crystal, space group, case, theory, remark, result
carbon (C), Fd-3m, "vacancy next to the H interstitial, overall spin moment 0 μB when the defect charge is +1, 1 μB when it is 0", r2SCAN meta-GGA, "may be a broken-symmetry spin state; such barriers missed their lab check, and real ones can be far lower", "classical barrier to hole trapping by the defect in charge state 0, from configuration-coordinate curves 0.03 eV; Marcus barrier for hole capture in charge state 0 0.02 eV"
monoclinic HfO2, P21/c, "vacancy of Hf next to interstitial H, net spin 0 μB at charge +1 and 1 μB at charge 0, in a metastable form at charge 0", HSE06 hybrid DFT, "a lower electronic state was found; the carrier changes its orbital on the way; one vibration describes it poorly; from an extrapolated curve; such barriers missed their lab check, and real ones can be far lower", classical electron capture barrier at charge +1 from the configuration coordinate diagram 0.01 eV
4H-SiC, P63mc, "Al on Si's site next to interstitial H, on the quasi-cubic site of Si, net spin 1 μB at charge -1 and 0 μB at charge -2", HSE06 hybrid DFT, "one charge is never the lowest (negative U); the pair isn't bound at some charges; such barriers missed their lab check, and real ones can be far lower", "classical electron capture barrier at charge -1 from the configuration coordinate diagram 0.15 eV; ΔE_b for e⁻ capture (Marcus), initial charge state -1 0.19 eV; Marcus barrier for hole capture in charge state -2 0.27 eV"
monoclinic zirconium(IV) oxide, -, "C incorporated on the O sublattice, 3-fold Zr-coordinated O site, mean distance 2.09 Å, total magnetic moment 1 μB for q = +5 and 0 μB for q = +4, metastable configuration for q = +5", HSE06 hybrid DFT, "it has rearranged away from the named sites; one charge is never the lowest (negative U); one vibration describes it poorly; the host also self-traps holes; such barriers missed their lab check, and real ones can be far lower", "classical barrier to hole trapping by the defect in charge state +4, from configuration-coordinate curves 0.15 eV; Marcus barrier for hole capture in charge state +4 0.03 eV"
wurtzite GaN, P63mc, "Sc on Ga's site next to interstitial N, net spin 1 μB at charge 0 and 0 μB at charge -1", DD-r²SCAN, "such barriers missed their lab check, and real ones can be far lower", "classical electron capture barrier at charge 0 from the configuration coordinate diagram 0.01 eV; ΔE_b for e⁻ capture (Marcus), initial charge state 0 0.00 eV; classical barrier to hole trapping by the defect in charge state -1, from configuration-coordinate curves 2.03 eV; Marcus barrier for hole capture in charge state -1 0.74 eV"
diamond cubic elemental silicon, -, "In at a substitutional site next to the C interstitial, overall spin moment 1 μB when the defect charge is 0, 0 μB when it is -1", HISS, "such barriers missed their lab check, and real ones can be far lower", "classical electron capture barrier at charge 0 from the configuration coordinate diagram 0.35 eV; ΔE_b for e⁻ capture (Marcus), initial charge state 0 0.34 eV; Marcus barrier for hole capture in charge state -1 1.08 eV"
indium gallium zinc oxide (InGaZnO₄), P2/m, "Al incorporated on the Zn sublattice next to a vacant Ga site, no cation disorder, net spin moment per supercell 1 μB in charge state +1 and 0 μB in charge state 0", HISS, "one charge is never the lowest (negative U); such barriers missed their lab check, and real ones can be far lower", "classical electron capture barrier at charge +1 from the configuration coordinate diagram 0.01 eV; ΔE_b for e⁻ capture (Marcus), initial charge state +1 0.01 eV; Marcus barrier for hole capture in charge state 0 0.05 eV"
α-Al2O3, R-3c, "interstitial Ni, net spin 0 μB at charge 0 and 1 μB at charge -1", DD-r²SCAN, "one charge is never the lowest (negative U); from an extrapolated curve; such barriers missed their lab check, and real ones can be far lower", "classical electron capture barrier at charge 0 from the configuration coordinate diagram 0.15 eV; ΔE_b for e⁻ capture (Marcus), initial charge state 0 0.14 eV"
zinc-blende gallium monoarsenide, F-43m, "C interstitial, overall spin moment 2 μB when the defect charge is 0, 1 μB when it is -1", HSE06 hybrid DFT, "the spin is unsure; one vibration describes it poorly; such barriers missed their lab check, and real ones can be far lower", "classical electron capture barrier at charge 0 from the configuration coordinate diagram 0.02 eV; ΔE_b for e⁻ capture (Marcus), initial charge state 0 0.01 eV"
fluorite calcium difluoride, -, "Na incorporated on the Ca sublattice, overall spin moment 1 μB when the defect charge is 0, 0 μB when it is -1", HSE06 hybrid DFT, "such barriers missed their lab check, and real ones can be far lower", classical electron capture barrier at charge 0 from the configuration coordinate diagram 1.58 eV
rutile SnO2, P42/mnm, "Re on Sn's site, net spin 2 μB at charge +1 and 3 μB at charge 0", r2SCAN meta-GGA, "one charge would lose its carrier to a band; such barriers missed their lab check, and real ones can be far lower", "classical electron capture barrier at charge +1 from the configuration coordinate diagram 0.24 eV; ΔE_b for e⁻ capture (Marcus), initial charge state +1 0.23 eV; Marcus barrier for hole capture in charge state 0 0.40 eV"
alpha-quartz silicon(IV) oxide, P3₂21, "P incorporated on the Si sublattice next to the H interstitial, overall spin moment 1 μB when the defect charge is +1, 0 μB when it is 0, metastable arrangement when it is +1", r2SCAN meta-GGA, "one charge is never the lowest (negative U); one vibration describes it poorly; from an extrapolated curve; such barriers missed their lab check, and real ones can be far lower", "classical barrier to hole trapping by the defect in charge state 0, from configuration-coordinate curves 0.11 eV; Marcus barrier for hole capture in charge state 0 0.15 eV"
zinc-blende aluminium arsenide, -, "Ti incorporated on the Al sublattice, overall spin moment 0 μB when the defect charge is +1, 1 μB when it is 0", DD-r²SCAN, "such barriers missed their lab check, and real ones can be far lower", "classical barrier to hole trapping by the defect in charge state 0, from configuration-coordinate curves 0.62 eV; Marcus barrier for hole capture in charge state 0 0.56 eV"
rock-salt magnesium monoxide, -, "Pt incorporated on the Mg sublattice, overall spin moment 1 μB when the defect charge is -1, 0 μB when it is -2", r2SCAN meta-GGA, "one vibration describes it poorly; such barriers missed their lab check, and real ones can be far lower", "classical electron capture barrier at charge -1 from the configuration coordinate diagram 0.41 eV; ΔE_b for e⁻ capture (Marcus), initial charge state -1 0.14 eV; Marcus barrier for hole capture in charge state -2 0.79 eV"
cubic yttrium sesquioxide, Ia-3, "Ti incorporated on the Y sublattice, 6-fold O-coordinated Y site, mean distance 2.28 Å, total magnetic moment 1 μB for q = +2 and 0 μB for q = +1, metastable configuration for q = +1", DD-r²SCAN, "the host also self-traps holes; from an extrapolated curve; such barriers missed their lab check, and real ones can be far lower", "classical barrier to hole trapping by the defect in charge state +1, from configuration-coordinate curves 0.03 eV; Marcus barrier for hole capture in charge state +1 0.02 eV"
zircon-type ZrSiO₄, -, "vacant O site, overall spin moment 1 μB when the defect charge is +1, 0 μB when it is 0", HISS, "one charge is never the lowest (negative U); such barriers missed their lab check, and real ones can be far lower", "classical electron capture barrier at charge +1 from the configuration coordinate diagram 1.00 eV; ΔE_b for e⁻ capture (Marcus), initial charge state +1 0.79 eV; classical barrier to hole trapping by the defect in charge state 0, from configuration-coordinate curves 0.96 eV; Marcus barrier for hole capture in charge state 0 0.90 eV"
w-aluminium nitride, -, "N self-interstitial, overall spin moment 1 μB when the defect charge is -2, 0 μB when it is -3", DD-r²SCAN, "one charge is never the lowest (negative U); such barriers missed their lab check, and real ones can be far lower", "classical electron capture barrier at charge -2 from the configuration coordinate diagram 0.00 eV; ΔE_b for e⁻ capture (Marcus), initial charge state -2 0.01 eV; Marcus barrier for hole capture in charge state -3 1.36 eV"
cubic diindium trioxide, -, "Mo incorporated on the In sublattice next to a vacant In site, In sites: CN = 6 to O, d_avg = 2.19 Å, and CN = 6 to O, d_avg = 2.19 Å, M = 1 μB (q = +3), 0 μB (q = +2)", HISS, "one charge is never the lowest (negative U); a lower electronic state was found; the host also self-traps holes; such barriers missed their lab check, and real ones can be far lower", "classical barrier to hole trapping by the defect in charge state +2, from configuration-coordinate curves 0.02 eV; Marcus barrier for hole capture in charge state +2 0.02 eV"
ordered Hf₀.₅Zr₀.₅O₂, Pc, "Mg incorporated on the Hf sublattice next to a vacant O site, at an O site coordinated by 2 Hf and 1 Zr (mean distance 2.11 Å), magnetic moment 0 μB in charge state +2 and 1 μB in charge state +1", HSE06 hybrid DFT, "one charge is never the lowest (negative U); one vibration describes it poorly; from an extrapolated curve; such barriers missed their lab check, and real ones can be far lower", "classical electron capture barrier at charge +2 from the configuration coordinate diagram 0.00 eV; ΔE_b for e⁻ capture (Marcus), initial charge state +2 0.04 eV"
cubic scandium sesquioxide, -, "Mg incorporated on the Sc sublattice, 6-fold O-coordinated Sc site, mean distance 2.12 Å, total magnetic moment 1 μB for q = 0 and 0 μB for q = -1, metastable configuration for q = -1", HSE06 hybrid DFT, "the same atoms are lower as another defect; such barriers missed their lab check, and real ones can be far lower", classical electron capture barrier at charge 0 from the configuration coordinate diagram 2.37 eV
alpha-quartz germanium(IV) oxide, -, "vacant Ge site, overall spin moment 0 μB when the defect charge is 0, 1 μB when it is -1, metastable arrangement when it is -1", HSE06 hybrid DFT, "one charge is never the lowest (negative U); from an extrapolated curve; such barriers missed their lab check, and real ones can be far lower", "classical electron capture barrier at charge 0 from the configuration coordinate diagram 0.26 eV; ΔE_b for e⁻ capture (Marcus), initial charge state 0 0.24 eV; Marcus barrier for hole capture in charge state -1 1.52 eV"
diamond-cubic germanium, Fd-3m, "P at a substitutional site next to P at a substitutional site, overall spin moment 0 μB when the defect charge is +2, 1 μB when it is +1", HISS, "the pair isn't bound at some charges; such barriers missed their lab check, and real ones can be far lower", "classical barrier to hole trapping by the defect in charge state +1, from configuration-coordinate curves 0.03 eV"
β-trisilicon tetranitride, P6₃/m, "C incorporated on the Si sublattice next to Ti incorporated on the Si sublattice, overall spin moment 0 μB when the defect charge is 0, 1 μB when it is -1, metastable arrangement when it is 0", HSE06 hybrid DFT, "from an extrapolated curve; such barriers missed their lab check, and real ones can be far lower", classical electron capture barrier at charge 0 from the configuration coordinate diagram 1.65 eV
A-lanthanum sesquioxide, -, "N incorporated on the O sublattice, overall spin moment 0 μB when the defect charge is +7, 1 μB when it is +6, metastable arrangement when it is +6", HISS, "it has rearranged away from the named sites; one charge is never the lowest (negative U); an unsure charge correction; from an extrapolated curve; such barriers missed their lab check, and real ones can be far lower", classical electron capture barrier at charge +7 from the configuration coordinate diagram 0.04 eV
anatase TiO2, I41/amd, "N on O's site, net spin 1 μB at charge 0 and 0 μB at charge -1", HISS, "one charge is never the lowest (negative U); such barriers missed their lab check, and real ones can be far lower", "classical electron capture barrier at charge 0 from the configuration coordinate diagram 0.12 eV; ΔE_b for e⁻ capture (Marcus), initial charge state 0 0.12 eV"
cubic gallium monophosphide, -, "Ta incorporated on the Ga sublattice, overall spin moment 2 μB when the defect charge is 0, 1 μB when it is -1", HISS, "the spin is unsure; one charge would lose its carrier to a band; such barriers missed their lab check, and real ones can be far lower", "classical electron capture barrier at charge 0 from the configuration coordinate diagram 0.02 eV; ΔE_b for e⁻ capture (Marcus), initial charge state 0 0.02 eV"
antiferrodistortive strontium titanium trioxide, -, "Os incorporated on the Ti sublattice, overall spin moment 2 μB when the defect charge is +2, 3 μB when it is +1", DD-r²SCAN, "the carrier changes its orbital on the way; depends on the cell's size; may include a distortion of the host itself; such barriers missed their lab check, and real ones can be far lower", "classical electron capture barrier at charge +2 from the configuration coordinate diagram 0.59 eV; ΔE_b for e⁻ capture (Marcus), initial charge state +2 0.60 eV; Marcus barrier for hole capture in charge state +1 0.07 eV"
zinc-blende ZnS, F-43m, "Ge incorporated on the Zn sublattice, overall spin moment 0 μB when the defect charge is +2, 1 μB when it is +1", HISS, "from an extrapolated curve; such barriers missed their lab check, and real ones can be far lower", classical electron capture barrier at charge +2 from the configuration coordinate diagram 0.36 eV
hafnium(IV) silicate (HfSiO₄), I4₁/amd, "N incorporated on the O sublattice, overall spin moment 0 μB when the defect charge is +5, 1 μB when it is +4, metastable arrangement when it is +4", DD-r²SCAN, "it has rearranged away from the named sites; the same atoms are lower as another defect; a lower electronic state was found; an unsure charge correction; one vibration describes it poorly; such barriers missed their lab check, and real ones can be far lower", "classical barrier to hole trapping by the defect in charge state +4, from configuration-coordinate curves 0.90 eV"